r2SCAN gives a Ga atom (bonded to 5 O; 2.59 Å from the defect) at interstitial H (charge +1; as a hydroxyl; nearest metals Zn at 2.4 Å, Ga at 2.6 Å, Ga at 2.6 Å, Zn at 2.8 Å and Zn at 2.8 Å) in amorphous GaZnO_x (Ga/Zn = 5/1) (remark: not checked against measurements; a learned potential made the glass; without the cell's charged background, about 0.2 eV higher per unit of positive charge; with the core hole its sign may differ) a Ga 1s binding energy shift in the initial-state approximation, relative to the Ga mean in the pristine film of -0.12 eV and a ΔE_B(Ga 1s, initial state) with respect to the same site in the defect-free cell of 0.26 eV. HSE06 gives a vacancy of O in Si2N2O (Cmc21) (in its lowest form at each charge) (remark: the supercell may bias an open shell's anisotropy; it may have changed its form; not checked against measurements) a (0/-1) charge transition level above the VBM at +2% biaxial strain in the (001) plane of 5.443 eV. r2SCAN gives Al substituting for In at the I1 intrinsic stacking fault on (0001) in InN (P6₃mc, no. 186) (defect charge of 0) (remark: not checked against measurements) a segregation energy at the site closest to the fault plane (negative = bound) of 0.021 eV, a segregation energy at the lowest-energy site near the fault (negative = bound) of 0.001 eV and a change in fault energy per 1% of sites, estimated for a dilute random solid solution of -0.2 mJ/m². r2SCAN predicts that wurtzite AlN alloyed with Mg at 2.08% of the metal sites and O at 2.08% of the non-metal sites (zero stress, one Al₄₇MgN₄₇O SQS supercell, coherent switching path through the planar layered-hexagonal structure) has a c-axis spontaneous polarization, half the polarization change on switching of 133.1 μC cm⁻². PBEsol gives Be-substituted rocksalt MgO (4 Be_Mg per 16-f.u. cell) (one quasi-random cell, (111) film clamped to the lattice of TiN, space group P1, pseudocubic axes a ≤ b ≤ c, single domain at 0 K and fixed strain) (remark: not checked against measurements; for one orientation of the dopants; r2SCAN+rVV10 misses the rise in permittivity seen in real (Be,Mg)O films) an out-of-plane dielectric constant between fields of ±1 MV/cm of 9.75, a field-induced polarization perpendicular to the film at 1 MV/cm of 0.77 μC cm⁻² and an out-of-plane energy storage density at 1 MV/cm of 0.39 J/cm³. DD-r²SCAN gives the Nᵢ defect in 4H-CSi (spin-polarized, total moment 1 μB at charge state 0 and 0 μB at charge state -1, not the lowest-energy structure but a metastable one at charge state 0) a configuration-coordinate difference ΔQ between the q = 0 and q = -1 equilibrium geometries of 4.49 amu^½ Å and a maximum ionic displacement between the 0 and -1 charge states of 0.58 Å. r²SCAN on HSE06 geometries gives the Feᵢ defect in zincblende Si₀.₅Ge₀.₅ (F-43m, no. 216) (an ordered alloy, charge +1, spin 3/2, about C3v symmetry, nucleus: Si with 4 Ge at 2.40 Å, 4.62 Å from the atom with the most spin, mean of 3 alike) (remark: the isotropic part lacks core polarization) a ²⁹Si isotropic hyperfine coupling constant of -2.46 MHz and an A_dip(²⁹Si) (A∥ = A_iso + 2A_dip) of -0.36 MHz. r2SCAN predicts that interstitial N diffusion in zincblende GaP (path: the lowest for long-range travel, charge 0) (remark: not checked against measurements) has a ΔP_min, lowest principal value of the transition-state elastic dipole tensor less the orientational average of the ground-state one (P > 0 for expansion) of -4.8 eV, a second-largest eigenvalue of the migration dipole tensor P_sad − ⟨P_gs⟩, ground state averaged over its orientations, positive sign for dilation of -1.8 eV and a maximum eigenvalue of the elastic dipole difference P_saddle − ⟨P_gs⟩, with ⟨ ⟩ the average over orientations (positive = expansive) of 5.3 eV. PBEsol with spin–orbit coupling + Boltzmann transport gives bcc W(110) with an ordered adlayer of one H atom per primitive surface cell ((1×1) surface cell) (remark: the same calculation in r2SCAN missed its lab check; the layer's order was imposed; the layer has no moiré or disorder to scatter from) a diffusivity of surface scattering, 1 - p (0 if perfectly specular) of 0.044, a current-direction-averaged slope of film resistivity versus inverse thickness per surface, thick-film limit of 0.70 μΩ cm nm, a one surface's contribution to (ρ − ρ_0)d in a thick film with current along [001] of 0.28 μΩ cm nm and a one surface's contribution to (ρ − ρ_0)d in a thick film with current along [1-10] of 1.13 μΩ cm nm. r²SCAN ΔSCF gives a Ga atom (neighbours O at 1.82, 1.83 and 1.89 Å; H at 1.72 Å; nearest metal Ga at 3.03 Å; 1.72 Å from the defect) at an O vacancy holding one H (charge +1; as H on metal; the missing O was bonded to 1 Ga and 2 Zn; nearest metals Ga at 1.9 Å, Zn at 2.0 Å, Zn at 2.3 Å, In at 3.0 Å and Ga at 3.4 Å) in amorphous In-Ga-Zn-O (In:Ga:Zn = 5:1:3) (remark: not checked against measurements; a learned potential made the glass; without the cell's charged background, about 0.2 eV higher per unit of positive charge) an E_B(Ga 2p) − ⟨E_B(Ga 2p, defect-free film)⟩ of 0.69 eV. PBE0-D3(BJ)//ωB97X-D3(BJ) gives gaseous Mo(EtCp)2H⁺ (triplet, cation of: bis(ethylcyclopentadienyl)hydridomolybdenum) (remark: a ground state's spin is unsure) an electronic energy difference (singlet minus triplet) of 0.06 eV. PBE0-D3(BJ)//ωB97X-D3(BJ) predicts that the gas-phase dissociation HfMeCl2 → HfCl2 + CH3 (remark: not checked against measurements) has a ΔE_diss(0 K) of 3.19 eV. binary-encounter-Bethe (BEB) theory on Hartree-Fock orbitals with an ωB97M-V threshold predicts that gaseous SiF4(py) (name: tetrafluoro(pyridine)silicon) (remark: not checked against measurements) has a total cross section for ionization by electron impact at 100 eV of 16.1 Å², a total cross section for ionization by electron impact at 200 eV of 14.0 Å², a total cross section for ionization by electron impact at 500 eV of 8.88 Å² and a total cross section for ionization by electron impact at 1000 eV of 5.55 Å². r2SCAN predicts that a Zn atom (neighbours O at 1.90, 1.92, 2.07 and 2.11 Å; nearest metal In at 3.08 Å; 4.74 Å from the defect) at an O vacancy holding two H (charge +1; as two H on metals; the missing O was bonded to 1 In and 3 Zn; nearest metals Zn at 2.0 Å, Zn at 2.1 Å, In at 2.2 Å, Zn at 2.8 Å and Zn at 3.3 Å) in amorphous In-Ga-Zn-O (In:Ga:Zn = 3:1:1) (remark: a learned potential made the glass; the structure isn't a minimum in HSE06; this form is never the stable one in HSE06) has a s contribution to the local spin moment in the PAW sphere of -0.002 electrons, a p-electron spin moment of the atom within its PAW sphere of 0.002 electrons and a d contribution to the atomic spin moment inside the PAW sphere of 0.011 electrons. r²SCAN + a Boltzmann size-effect model predicts that B20 AlPt (P2₁3, no. 198) (single-crystalline, (001) top surface, in-plane current with I ⟂ [100], specularity parameter p = 0 at all surfaces) (remark: not checked against measurements; its bulk resistivity comes from a calculation that missed its lab check; leaves out conduction by topological surface states) has a ρ(295 K) of a square wire, w = h = 5 nm of 97.6 μΩ cm, a ρ(295 K) of a square wire, w = h = 10 nm of 62.1 μΩ cm and a ρ(295 K) of a square wire, w = h = 20 nm of 42.8 μΩ cm. r²SCAN + Boltzmann transport with a constant mean free path gives CGe₃Y₅ (P6₃/mcm, no. 193) (crystal structure from r2SCAN) (remark: this method missed its lab check; so anisotropic that a polycrystal's value can lie far from the mean) a Hall carrier concentration n_H at 295 K (from the magnitude of the mean R_H) of 0.847 ×10²² cm⁻³ and a μ_H/λ at 295 K (mean free path λ in nm) of 2.35 cm² V⁻¹ s⁻¹. scalar-relativistic LDA predicts that the O–F pair (neutral atoms, isolated) (lowest-energy state found, with respect to the isolated atoms) (remark: not checked against measurements) has an interaction potential at an internuclear distance of 0.8 Å of 20.50 eV, an interaction potential at an internuclear distance of 0.9 Å of 7.600 eV, an interaction potential at an internuclear distance of 1 Å of 0.986 eV, an interaction potential at an internuclear distance of 1.1 Å of -2.269 eV and an interaction potential at an internuclear distance of 1.2 Å of -3.721 eV. r2SCAN predicts that the Feᵢ defect in α-quartz O₂Si (P3₂21, no. 154) (spin-polarized, total moment 4 μB at charge state 0 and 3 μB at charge state -1) (remark: the spin is unsure; this method missed its lab check) has an E(-/0) - E_VBM of 5.49 eV and an E_CBM - E(-/0) of 1.12 eV. ωB97M(2) with measured sublimation enthalpies predicts that the reaction Ru(EtCp)(dmpd)(g) + 14 O2(g) → Ru(s) + 14 CO2(g) + 10 H2(g) (dmpd: 2,4-dimethylpentadienyl) (remark: the same calculation in ωB97M-V missed its lab check) has a ΔH_rxn(298 K) of -56.94 eV. r²SCAN+rVV10 gives TiBr₄ on mono-H-terminated Si(100)-(2×1), both dimer atoms carrying one H each (coverage 0.85 × 10¹⁴ cm⁻², molecular state) (remark: not checked against measurements) a ΔE_ads (negative means binding) of -0.39 eV. r²SCAN+rVV10 predicts that zb-Ga₀.₇₅Sc₀.₂₅N:Lu with Lu on 2.08% of cation sites (stress-free, Ga₃₅Sc₁₂LuN₄₈ SQS supercell, one configuration) has a mean Ga charge state from Bader partitioning, positive for electron loss of 1.63 e, a mean Sc charge state from Bader partitioning, positive for electron loss of 1.88 e, a mean Lu charge state from Bader partitioning, positive for electron loss of 1.91 e and a mean N charge state from Bader partitioning, positive for electron loss of -1.70 e. r²SCAN+rVV10//rev-vdW-DF2 gives the elementary step CH₂C(CH)CH₂* → CH₂C(CH)CH* + H* on the Ru/Si-terminated (110) surface of RuSi in the CsCl structure type (remark: the same calculation in rev-vdW-DF2 missed its lab check) an activation energy (E_a) relative to the adsorbed reactant state of 0.76 eV. HSE06 gives the Cu_Ga defect in β-Ga₂O₃ (C2/m, no. 12) (charge -1, spin 1/2, on the Ga site with 6 O at a mean 2.00 Å, about C1 symmetry, nucleus: Ga with 4 O at 1.82 to 1.88 Å, 3.32 Å from the atom with the most spin, mean of 2 alike) (remark: the isotropic part lacks core polarization) a smallest-magnitude principal value of the ⁶⁹Ga hyperfine tensor of 10.5 MHz, an intermediate-magnitude principal value of the ⁶⁹Ga hyperfine tensor of 11.3 MHz and a largest-magnitude principal value of the ⁶⁹Ga hyperfine tensor of 15.5 MHz. PBEsol ΔSCF on r²SCAN geometries predicts that F on O's site next to interstitial H in cubic Y2O3 (Ia-3) (charge 0, atom: Y with 1 H at 2.18 Å, 5 O at 2.22 to 2.36 Å and 1 F at 2.55 Å, 2.2 Å from the defect) (remark: such values missed their lab check, which had only other elements) has an yttrium 3d core-electron binding energy minus its value at the same site in the defect-free lattice of 0.00 eV and an Y 3d core-level binding energy shift relative to the average over Y sites in the perfect crystal of -0.03 eV. transition-state theory on HSE06-D3(BJ)//r²SCAN+rVV10 (no better than guessing on published processes) predicts that the initial uptake of tricarbonyl(2,3-dimethylbutadiene)ruthenium with no inhibitor on amorphous MoO3 with 4.1 OH per nm² (a model of molybdenum's native oxide) versus methylated amorphous SiO2 (a model of SiOCH), with 2.8 Si-CH3 and 1.4 OH per nm² (precursor at 10 Pa) (remark: r2SCAN+rVV10 missed its lab check on sticking probabilities; first steps on ideal surfaces, not a film's selectivity; one patch of a glass that a learned potential made; the limits are for a further step that takes 1 s or no time; the slab may have a lower form; this approach missed its lab check on selectivity; uptake on SiOCH may be too low; uptake on oxidised Mo is rough) has a lower limit of log10 of the uptake rate on oxidised Mo over that on SiOCH at 150 °C of 7.0, a lower limit of log10 of the uptake rate on oxidised Mo over that on SiOCH at 250 °C of 3.2, a lower limit of log10 of the uptake rate on oxidised Mo over that on SiOCH at 350 °C of 2.7, an upper estimate of the log10 relative uptake rate, surface-oxidized Mo versus SiOCH, at 150 °C of 11.3, an upper estimate of the log10 relative uptake rate, surface-oxidized Mo versus SiOCH, at 250 °C of 11.5 and an upper estimate of the log10 relative uptake rate, surface-oxidized Mo versus SiOCH, at 350 °C of 10.9. LC-ωPBE-D3(BJ)/SMD//B3LYP-D4 predicts that the aqueous-phase hydrolysis of the Si-C linkage by H₃O⁺ in the SiF₃-CH₃ cluster representing a low-κ organosilicate dielectric (2 extra explicit H2O, [etchant] = 1 M, associative pathway) (remark: this method missed its lab check; the change with temperature is unreliable; probably too high, as the hydronium must stay beside the bond) has a log10 of the reaction rate per bond in 1/s from the Eyring equation at 80 °C with 1 M etchant of -15.5 and a log10 of the reaction rate per bond in 1/s from the Eyring equation at 160 °C with 1 M etchant of -11.9. harmonic transition-state theory on optB88-vdW//rev-vdW-DF2 gives CH₃O(ads) → CH₃(ads) + O(ads) on the Rh(111) surface (remark: the same calculation in rev-vdW-DF2 missed its lab check on barriers) a lg(k_fwd/s⁻¹) at 200 °C of -0.6, a lg(k_fwd/s⁻¹) at 300 °C of 1.8, a lg(k_fwd/s⁻¹) at 400 °C of 3.5 and a log10 of the site-normalized backward rate constant in s⁻¹ at unit coverages, 300 °C of -0.6. scalar-relativistic r²SCAN gives the Co–Hf pair (neutral atoms, isolated) (interaction energy as a fraction of the bare internuclear repulsion, lowest state identified) (remark: not checked against measurements; r2SCAN's free Co atom has a configuration that isn't the lowest in CCSD(T); lacks spin-orbit coupling, which matters here) a Coulomb screening function at an internuclear distance of 1 Å of 0.00433, a Coulomb screening function at an internuclear distance of 1.1 Å of 0.00275, a Coulomb screening function at an internuclear distance of 1.2 Å of 0.00169, a Coulomb screening function at an internuclear distance of 1.3 Å of 0.000985, a Coulomb screening function at an internuclear distance of 1.4 Å of 0.000513 and a Coulomb screening function at an internuclear distance of 1.5 Å of 0.000210. HSE06 + Boltzmann transport with a constant mean free path predicts that Bi₂Tl (P6/mmm, no. 191) (crystal structure from r2SCAN) (remark: the same calculation in r2SCAN missed its lab check; without dispersion, so weakly bound layers or chains may lie too far apart; the lattice has imaginary phonons at 295 K in one or more functionals) has a Hall carrier concentration n_H at 295 K (from the magnitude of the mean R_H) of 3.41 ×10²² cm⁻³ and a μ_H/λ at 295 K (mean free path λ in nm) of 1.75 cm² V⁻¹ s⁻¹. r2SCAN predicts that the Σ9 (552)/(-1-12)[1-10] asymmetric tilt grain boundary in bcc Fe (remark: r2SCAN probably overstates its magnetism) has a nearest-neighbour Fe–Fe distance of 2.26 Å. r²SCAN+rVV10 predicts that a top Ni atom (originally bonded to 5 Cl) carrying 2 Me2amd (the surface has 2 Cl fewer; Me2amd = N,N'-dimethylacetamidinate) on NiCl₂(10-14) slab (periodic surface cell, 1.44 nm² in area) has a Bader partial charge on the nickel atom of 1.14 e, a Σq_Bader over the ligands of -0.85 e, a Ni atom outward displacement of 0.45 Å, a minimum Ni-surface bond length of 2.43 Å and a number of remaining Ni–surface bonds of 3. HSE06-D3(BJ)//r²SCAN+rVV10 predicts that the etch step (*Ge)3GeCl + H2O(g) → (*Ge)2GeCl(OH) + *GeH (H2O breaking the Ge-Ge back bond) on (111)-oriented germanium in which every top surface atom carries one Cl atom (simulation box with 1.25 nm² in-plane area) (remark: not checked against measurements) has an adsorption energy ΔE_ads of the unreacted species (more negative = more strongly bound) of -0.12 eV and a ΔE (separated reactants → product) of 1.21 eV.